transition-state theory on optB88-vdW//r²SCAN+rVV10 predicts that the reaction [C4H9Si]H* + Ru(EtCp)2 → [C4H9Si]Ru(EtCp)* + EtCpH (Ru(EtCp)2 = bis(ethylcyclopentadienyl)ruthenium) at a full inhibitor layer of butylsilane (bound by SiH3(nBu) → SiC4H10* + H2; 6.3 per nm²), less one molecule per cell, on clean ruthenium (0001) surface (1.57 nm² cell, gas at 10 Pa) (remark: not checked against measurements; from a constrained structure, not a true saddle; the final products' energy is unknown; the reference layer relaxed to a lower form; with estimated vibrations) has a log10 of the net rate per site in s⁻¹ at 150 °C, ignoring competing reactions of -94.8, a log10 of the net rate per site in s⁻¹ at 250 °C, ignoring competing reactions of -77.0 and a log10 of the net rate per site in s⁻¹ at 350 °C, ignoring competing reactions of -64.9. transition-state theory on r²SCAN+rVV10 gives the reaction O-H* + Hf(NMe2)4 → O-Hf(NMe2)3* + HNMe2 (Hf(NMe2)4 = tetrakis(dimethylamido)hafnium) at a full inhibitor layer of 1-hexyne (bound by BuCCH + OH* → C6H9* + H2O; 5.0 per nm²), less one molecule per cell, on amorphous HfO2 surface bearing 6.7 OH groups per nm² (1.19 nm² cell, gas at 10 Pa) (remark: not checked against measurements; a surface atom is drawn up, over an unknown barrier; an unconfirmed saddle; one patch of a glass that a learned potential made; the separated products may be too high; with estimated vibrations) a log10 of the net rate per site in s⁻¹ at 150 °C, ignoring competing reactions of -15.5, a log10 of the net rate per site in s⁻¹ at 250 °C, ignoring competing reactions of -13.6 and a log10 of the net rate per site in s⁻¹ at 350 °C, ignoring competing reactions of -12.2. transition-state theory on r²SCAN+rVV10 predicts that the reaction SiH3(NSi2H6) → SiH2(NSi2H6)* + H* at a full inhibitor layer of butanethiol (bound by BuSH → C4H9S* + ½ H2; 6.1 per nm²), less one molecule per cell, on clean tungsten (110) surface (1.48 nm² cell, gas at 10 Pa) (remark: not checked against measurements; from a constrained structure, not a true saddle; other bonds change too; the reference layer relaxed to a lower form; the top may be a constrained point on the way into the layer; with estimated vibrations) has a log10 of the net rate per site in s⁻¹ at 150 °C, ignoring competing reactions of -1.0, a log10 of the net rate per site in s⁻¹ at 250 °C, ignoring competing reactions of -0.8 and a log10 of the net rate per site in s⁻¹ at 350 °C, ignoring competing reactions of -0.7. transition-state theory on rev-vdW-DF2//r²SCAN+rVV10 predicts that the reaction 2 C8H17S* → C16H34S* + S* at a full inhibitor layer of 1-octanethiol (bound by OctSH → C8H17S* + ½ H2; 5.6 per nm²) on bare TiN(100) surface (1.78 nm² cell) (remark: r2SCAN+rVV10 missed its lab check on layers' densities and losses; a higher saddle may lie on the way; other bonds change too; the product can fall back, so it assumes a further step that takes 1 s; the products may lie far above their lowest places; with estimated vibrations) has a log10 of the net rate per site in s⁻¹ at 150 °C, ignoring competing reactions of -9.2, a log10 of the net rate per site in s⁻¹ at 250 °C, ignoring competing reactions of -7.4, a log10 of the net rate per site in s⁻¹ at 350 °C, ignoring competing reactions of -6.2 and a log10 of the net rate per site in s⁻¹ at 450 °C, ignoring competing reactions of -5.3.